{"compound": "AlBN₂", "space_group": "P4̄m2", "method": "PET-MAD-S 1.6 (machine-learned potential)", "volume [Å³/atom]": 8.0}
{"compound": "SrAg₄Sb₂", "space_group": "R3̄m", "system": "uniaxial strain ∥ [112̄0]: +3%, transverse dimensions constant", "method": "SCAN+rVV10", "density of states within about 0.2 eV of the Fermi level [states/eV per atom]": 0.126}
{"compound": "NaBC", "space_group": "P63/mmc", "system": "-1.5% biaxial strain in the (0001) plane", "method": "DFT-r2SCAN", "remark": "doubtful", "static permittivity": 10.4}
{"compound": "21R-SiC", "method": "r2SCAN+SOC", "calculated smallest direct gap [eV]": 3.372, "measured": "SiC (cubic, F-43m): smallest direct gap 6.0 eV (300 K)"}